{"compound": "RbAuS3", "space_group": "C2/c", "method": "r²SCAN+rVV10", "a-axis lattice thermal conductivity at 300 K (r2SCAN, phonon BTE) [W/m·K]": 0.93, "b-axis κl at T = 300 K obtained by solving the BTE with the r²SCAN functional [W/m·K]": 0.34, "c-axis phonon thermal conductivity κph at T = 300 K (Boltzmann transport equation, r²SCAN meta-GGA) [W/m·K]": 0.60, "phonon MFP at 50% of cumulative κL at 300 K from the Boltzmann transport equation with r2SCAN [nm]": 2.9, "average lattice thermal conductivity κL at 300 K without isotope scattering (Boltzmann transport equation, r2SCAN) [W/m·K]": 0.58, "four-phonon scattering fraction for heat-carrying modes at 300 K from the Boltzmann transport equation with r2SCAN [%]": 28.8}
{"compound": "Ni2SiO4", "space_group": "Fd-3m", "method": "Boltzmann equation in r²SCAN+U", "relative contribution of phonon coherences to the lattice thermal conductivity at 300 K (BTE, r2SCAN+U) [%]": 1.62, "mean relative phonon linewidth at 300 K (BTE, r2SCAN+U) [%]": 0.97}